Calculated properties

## Ca<sub>3</sub>SeC<sub>3</sub> (P-6m2, No. 187)
DFT (PBEsol) results
elastic stiffness constant C<sub>13</sub>: 22.04 GPa
elastic stiffness constant C<sub>33</sub>: 132.5 GPa
elastic stiffness constant C<sub>44</sub>: 27.84 GPa
ν<sub>VRH</sub>: 0.290
v<sub>L</sub> (polycrystal): 5.925 km s⁻¹
isotropic aggregate V<sub>S</sub>: 3.220 km s⁻¹

## Y<sub>2</sub>SiSe (P4/mmm, No. 123)
DFT-LDA results
elastic stiffness constant C<sub>13</sub>: 21.42 GPa
elastic stiffness constant C<sub>33</sub>: 223.4 GPa
elastic stiffness constant C<sub>44</sub>: 37.37 GPa
ν<sub>VRH</sub>: 0.255
v<sub>L</sub> (polycrystal): 5.441 km s⁻¹
isotropic aggregate V<sub>S</sub>: 3.122 km s⁻¹

## Mg<sub>2</sub>BiSbO<sub>6</sub> (R-3, No. 148)
HISS results
elastic stiffness constant C<sub>13</sub>: 99.75 GPa
elastic stiffness constant C<sub>33</sub>: 287.0 GPa
elastic stiffness constant C<sub>44</sub>: 85.53 GPa
ν<sub>VRH</sub>: 0.271
v<sub>L</sub> (polycrystal): 6.711 km s⁻¹
isotropic aggregate V<sub>S</sub>: 3.760 km s⁻¹

## InAlS<sub>3</sub> (R3c, No. 161)
DFT (PBEsol) results
elastic stiffness constant C<sub>13</sub>: 51.84 GPa
elastic stiffness constant C<sub>33</sub>: 137.4 GPa
elastic stiffness constant C<sub>44</sub>: 34.05 GPa
ν<sub>VRH</sub>: 0.306
v<sub>L</sub> (polycrystal): 5.846 km s⁻¹
isotropic aggregate V<sub>S</sub>: 3.091 km s⁻¹